| crystal | space group | system | theory | remark | result |
|---|---|---|---|---|---|
| amorphous multicomponent oxide with In, Ga and Zn cations in a mole ratio of 3:1:1 | - | O atom (bonded to 4 In; 3.23 Å from the defect) at interstitial H (charge -1; as H on metal; nearest metals In at 1.7 Å, Ga at 2.4 Å, Ga at 2.9 Å, In at 2.9 Å and In at 3.2 Å) | r2SCAN | such values missed their lab check; a learned potential made the glass; usually not the lowest form at this charge; the sign means little, as η is near 1 | quadrupole coupling C_Q of ¹⁷O 1.74 MHz; field-gradient asymmetry η 0.91 |
| the gas-phase ion-pair formation e⁻ + Zr(GeH3)(NMe2)3 → Zr(NMe2)3⁺ + GeH3⁻ + e⁻ | - | - | r2SCAN-D4//ωB97X-D3(BJ) | not checked against measurements | thermochemical threshold energy at 0 K 6.36 eV |
| hydroxylated α-Al2O3(0001) with a bridging OH density of 15.3 nm⁻² | - | band of the O-H stretch of OH bonded to two Al (2 modes per cell) at the reacting site after the step O-H* + O-SiMe2(NMe2)* → (O)2SiMe2* + HNMe2 (earlier: SiMe2(NMe2)2 binds at O-H and loses NMe2 as HNMe2), 1.4 nm² cell | PBEsol | not checked against measurements; the product may have lower forms | infrared intensity (per cell, field normal to the surface) 20 km/mol |
| reaction HCHO* → CH2* + O* on Ir(111) precovered with 1.9 hfac per nm² | - | 1.61 nm² cell, hfac: hexafluoroacetylacetonate | r2SCAN+rVV10//rev-vdW-DF2 | the same calculation in rev-vdW-DF2 missed its lab check on clean surfaces' barriers; any barrier to entering the layer is left out | energy of the transition state relative to the gas-phase reactant -0.10 eV |
| Pt1 Si1 | Pnma | MnP-type structure, axes b < a < c, in tension along [001], other stresses relaxed | r2SCAN | in r2SCAN the structure is unstable, or nearly so, even before it's strained | true tensile stress (at 12.5% tensile strain) 16.3 GPa; true tensile stress (at 13.1% tensile strain) 16.3 GPa |
| slab model of the orthorhombic Pca21 ZrO2 (001) surface (free-standing, 6 cation layers) | - | polar axis c, 1×2 cell, with 2 × (OH⁻ added on the positive face and H⁺ added on the negative face), doped with 1 N for O and 1 F for O per 53 Å² cell, dopants in the middle layers | LDA on r2SCAN+rVV10 geometries | not checked against measurements | solution energy (taking up HF and NH3 and giving off H2O) 1.627 eV per N |
| uncovered (111) face of silver | - | band of the antisymmetric C-H stretch of CH3 bonded to N (4 modes per cell) at the reacting site after the step SiMe3(NMe2) → SiMe3* + NMe2*, 1.2 nm² cell | PBEsol | such values missed their lab check in r2SCAN+rVV10; the product may have lower forms | harmonic wavenumber (intensity-weighted mean) 2899 cm-1 |
| indium zinc oxide (amorphous, 1 In per 2 Zn) | - | O atom (bonded to 3 In and 1 Zn; to 3 In and 2 Zn without the defect; 2.13 Å from the defect) at interstitial H (charge -1; as a hydroxyl; nearest metals Zn at 2.4 Å, In at 2.5 Å, Zn at 2.6 Å, In at 2.7 Å and Zn at 2.7 Å) | r2SCAN | not checked against measurements; a learned potential made the glass; it may ionize in a larger cell; metals trap two of the electrons, and in HSE06 such forms are almost never as stable as charge +1; without the cell's charged background, about 0.2 eV higher per unit of positive charge; with the core hole its sign may differ | initial-state O 1s binding-energy shift (relative to its element's mean in the defect-free film) -0.12 eV; initial-state O 1s binding-energy shift (relative to the same atom without the defect) -0.03 eV |
| Ag at the coincidence interface of Ru(0001) with Ti-terminated TiN(111) | - | substituting on the most compressed Ru site, one solute atom per 1.01 nm², matched at 16:13 surface cells, rotated by 13.9°, TiN strained by 0.3% and 0.3% | r2SCAN | not checked against measurements; an idealized interface, with no sites tried inside the TiN | segregation energy from a substitutional site in bulk Ru (negative if bound) -0.16 eV |
| amorphous multicomponent oxide with In, Ga and Zn cations in a mole ratio of 1:4:1 | - | Ga atom (bonded to 5 O; 2.44 Å from the defect) at an O vacancy holding one H (charge +1; as H on metal; the missing O was bonded to 2 Ga; nearest metals Ga at 1.8 Å, Ga at 2.4 Å, Zn at 2.7 Å, Ga at 2.9 Å and Zn at 3.0 Å) | r2SCAN | not checked against measurements; a learned potential made the glass; without the cell's charged background, about 0.2 eV higher per unit of positive charge; with the core hole its sign may differ | initial-state Ga 1s binding-energy shift (relative to its element's mean in the defect-free film) 0.44 eV; initial-state Ga 1s binding-energy shift (relative to the same atom without the defect) 0.48 eV |
| Se1 Zn1 | - | vacancy-N pair (Vac_Se–N_Se), in its lowest form at each charge | HSE06 | not checked against measurements | relaxation volume (charge +1, Fermi level at the valence band top) -9.2 Å³; relaxation volume (charge +1, Fermi level at the conduction band bottom) 2.3 Å³; slope of the formation energy with tensile biaxial strain in the (001) plane (charge +1, Fermi level at the valence band top, minimum over orientations) 7 meV/%; slope of the formation energy with tensile biaxial strain in the (001) plane (charge +1, Fermi level at the valence band top, maximum over orientations) 42 meV/%; slope of the formation energy with tensile strain under uniaxial stress along [110] (charge +1, Fermi level at the valence band top, minimum over orientations) -12 meV/%; slope of the formation energy with tensile strain under uniaxial stress along [110] (charge +1, Fermi level at the valence band top, maximum over orientations) 22 meV/% |
| clean RuAl(110) surface | - | ordered monolayer of the thiol C18H38S (R-SH → RS* + ½ H2, R = octadecyl), 3.19 molecules per nm², 2 per cell | BEEF-vdW on rev-vdW-DF2 geometries | this kind of calculation missed its lab check; r2SCAN+rVV10's magnetism here may be an artefact; such changes were mostly too negative | change in work function on coating -0.94 eV |
| Al3 Sc1 | Pm-3m | unsupported (110) film with a thickness of 1.3 nm, made, 9 atomic layers, both faces Al-terminated, with 4.2 H atoms/nm² adsorbed in an ordered layer on the top face, 300 K, current along [001], by projection on atomic spheres | r2SCAN | - | share of the ballistic conductance (layer 6 from the top, Al/Sc) 19.0 %; share of the ballistic conductance (layer 7 from the top, Al) 4.6 %; share of the ballistic conductance (layer 8 from the top, Al/Sc) 20.8 %; share of the ballistic conductance (layer 9 from the top, Al) 8.0 % |
| Zn2SnO4 (P4122) doped with 1.5×10^21 cm^-3 Mo on Sn sites (12.5% substitution) | - | periodic array of neutral dopants, at the undoped r2SCAN lattice, no spin-orbit coupling | r2SCAN | not checked against measurements; one dopant per cell can't show mixed charge states | number of free carriers per dopant in the host's bands 0.00 |
| amorphous-phase Hf2Si2O5N2 | - | reaction Hf-N + HCl → Hf-Cl + H-N of one molecule with one Hf-N bond, mean over 3 typical bonds | r2SCAN+rVV10 | this method missed its lab check on reaction energies; a learned potential made the glass; the search is unsure in glasses with a metal; many such bonds gave no path; at some sites the attacked bond doesn't fully break; at some sites it includes a lasting rearrangement of the glass | reaction energy (from the free gas and the empty glass, negative if favourable) 0.53 eV |
| the gas-phase reaction BH2N(C(CH3)(NCH3))(CH3) → CH3NC(CH3)NCH2 + BH3 | - | - | PBE0-D3(BJ) | the same calculation in ωB97M-V missed its lab check on main-group barriers; the saddle lies below the separated products | activation entropy at 298 K and 1 bar (one step) -16 J/(mol K) |
| atomic N on the Al-terminated γ-TiAl(110) surface | - | indices of the four-atom cell, 1.5 N atoms/nm², most stable site | rev-vdW-DF2 | - | largest displacement of a host atom 0.12 Å; strain energy of the host lattice 0.17 eV |
| metal-ferroelectric-metal stack of (001)-oriented P4mm PbTiO3 and Ag(001) electrodes at zero bias | - | 16 cation planes thick, ending in TiO2 below and PbO above, fcc Ag strained to fit the film, abrupt single-domain model, polarized toward the top interface, reached by spontaneous reversal from the opposite polarity, planes counted from the interface that the polarization points away from | r2SCAN+rVV10 | not checked against measurements; the electrode is strained by up to 5.0% | mean cation Bader charge in cation plane 13 2.30 e; mean cation Bader charge in cation plane 14 1.43 e; mean cation Bader charge in cation plane 15 2.30 e; mean cation Bader charge in cation plane 16 1.10 e |
| nitrogen incorporated in place of oxygen in an amorphous Ga-Zn-O network (Ga-to-Zn ratio of 1 to 2) | - | mean over sites | HISS | a learned potential made the glass; not checked against measurements, and a related check on crystals missed | transition level below conduction band (+1/-1) 1.65 eV; transition level above valence band (+1/-1) 2.02 eV |
| wet-etch step in which aqueous HF2⁻ and NH4⁺ together break the Si-Ge bond of the SiGe model SiH(OH)2-GeH3 | - | 3 further explicit waters, etchant at 1 mol/L, its parts already together, associative path | ωB97M-V/C-PCM//B3LYP-D4 | this method missed its lab check; in ωB97M-V/SMD it lies below a neighboring minimum, so is no barrier from that side | Gibbs energy of the third transition state relative to the separated reactants (H transfer, 25 °C) 21.6 kJ/mol |
| amorphous multicomponent oxide with In, Ga and Zn cations in a mole ratio of 1:3:2 | - | O atom (bonded to 1 In and 3 Zn; 3.20 Å from the defect) at an O vacancy with one H 3.9 Å away (charge -1; as H on metal; the missing O was bonded to 1 Ga and 3 Zn; the metals nearest to the vacant site are Ga at 1.6 Å, Zn at 1.6 Å, Ga at 2.0 Å, Ga at 3.2 Å and Ga at 3.3 Å) | LAK on r2SCAN geometries | such values missed their lab check; a learned potential made the glass; it may ionize in a larger cell; metals trap two of the electrons, and in HSE06 such forms are almost never as stable as charge +1 | quadrupole coupling C_Q of ¹⁷O -1.67 MHz |
| slab model of the orthorhombic Pca21 Hf0.5Zr0.5O2 (100) surface (free-standing, 6 cation layers) | - | polar axis c, Hf and Zr in alternate planes, 1×2 cell, bare, doped with 1 Y for Hf and 1 interstitial H per 51 Å² cell, dopants in the outermost cation layer at the face with the lower vacuum level before doping | r2SCAN+rVV10 | not checked against measurements; the doped film is only metastable | solution energy (taking up bixbyite Y2O3 and H2O and giving off monoclinic HfO2) -1.503 eV per Y; change on doping in the vacuum-level step (face with the higher vacuum level before doping minus face with the lower vacuum level before doping) 1.24 eV |
| 4H-SiC | P63mc | Ti-S pair (Ti_Si–S_C), 4H polytype, charge 0, spin 1, on the quasi-cubic site of C and the quasi-cubic site of Si, about C3v symmetry, nucleus: Si with 3 C at 1.84 to 1.86 Å and 1 S at 2.16 Å, 3.73 Å from the atom with the most spin, mean of 3 alike | HSE06 | the isotropic part lacks core polarization | principal ²⁹Si hyperfine value (smallest in size) -22.0 MHz; principal ²⁹Si hyperfine value (middle in size) -22.2 MHz; principal ²⁹Si hyperfine value (largest in size) -27.2 MHz |
| gallium zinc oxide (amorphous, 5 Ga per 1 Zn) | - | O atom (bonded to 2 Ga and 1 Zn; 2.60 Å from the defect) at an O vacancy holding two H (charge 0; as two H on metals; the missing O was bonded to 2 Ga and 1 Zn; nearest metals Ga at 1.7 Å, Ga at 1.9 Å, Zn at 2.0 Å, Ga at 3.0 Å and Ga at 3.2 Å) | LAK on r2SCAN geometries | such values missed their lab check; a learned potential made the glass | quadrupole coupling C_Q of ¹⁷O 4.40 MHz |
| the gas-phase dissociative ionization e⁻ + Y(NH2)(NEtMe)2 → Y(NH2)(NEtMe)⁺ (rearranged) + NEtMe + 2 e⁻ | - | - | ωB97M-V//ωB97X-D3(BJ) | not checked against measurements | thermochemical threshold energy at 0 K 8.68 eV |
| Ni segregant at the N-terminated Rh(111)/WC-type TaN(0001) coincidence interface | - | one solute atom per 1.00 nm², matched at 16:13 surface cells, rotated by 13.9°, TaN strained by 1.5% and 1.5% | RPBE | not checked against measurements; an idealized interface, with no sites tried inside the TaN | segregation energy from a substitutional site in bulk Rh (negative if bound) (most stable site) -0.39 eV |
| Cu | Fm-3m | V-C pair (V on Cu's site and interstitial C), 108-site supercell, 3.06 Å apart, sharing 3 host neighbours, C beside 6 Cu | PBEsol on rescaled r2SCAN geometries | not checked against measurements | binding energy (positive if they attract) 0.042 eV |
| Ga1 N1 | - | F-Mn pair (F_i–Mn_Ga), charge 0, spin 3/2, about Cs symmetry, nucleus: Mn with 1 F at 1.82 Å and 4 N at 1.92 to 2.02 Å, part of the defect and with the most spin | PBEsol on HSE06 geometries | - | net spin on the atom (in its Voronoi cell) 2.810 electrons |
| Si1 Ti1 | Pnma | Ca diffusion via vacancies, on Si's site, paired with a vacancy of Si, axes b < c < a | optB86b-vdW on r2SCAN geometries | the same calculation in r2SCAN missed its lab check | activation energy of diffusion at a fixed vacancy concentration 1.13 eV |
| baddeleyite-type HfO2 | - | Ta-Ba pair (Ta_Hf–Ba_Hf), net spin 1 μB at charge 0 and 0 μB at charge -1, in a metastable form at charge -1 | HISS + one-dimensional multiphonon theory with HSE06 coupling | one charge is never the lowest (negative U); the host also self-traps holes; from an extrapolated curve; near or past the s-wave limit, so it only shows fast capture; such values missed their lab check badly, and real capture can be far faster | direct multiphonon capture cross-section at 300 K (hole capture at charge -1) 6.8e-15 cm² |
| W | Im-3m | ordered Cd-for-W substitution (1 per 16 W sites), neutral W15Cd cell of symmetry Pm-3m, in tension along [100], other stresses relaxed | r2SCAN | - | distance between the W-W neighbours that the load stretches most (at 0% tensile strain) 3.229 Å; distance between the W-W neighbours that the load stretches most (at 1% tensile strain) 3.265 Å; distance between the W-W neighbours that the load stretches most (at 2.5% tensile strain) 3.321 Å; distance between the W-W neighbours that the load stretches most (at 5% tensile strain) 3.412 Å; distance between the W-W neighbours that the load stretches most (at 7.5% tensile strain) 3.510 Å; distance between the W-W neighbours that the load stretches most (at 10% tensile strain) 3.608 Å |
| ordered Hf0.5Zr0.5O2 | Pc | Sc-C pair (Sc_Hf–C_O), polar orthorhombic phase, Hf and Zr in alternate (001) planes, charge 0, spin 1/2, on the O site with 2 Hf and 1 Zr at a mean 2.11 Å, about C1 symmetry, nucleus: Zr with 6 O at 2.04 to 2.34 Å and 1 C at 2.36 Å, 2.36 Å from the atom with the most spin | HSE06 | this charge is never the stable one | net f spin on the atom (in its PAW sphere) 0.001 electrons |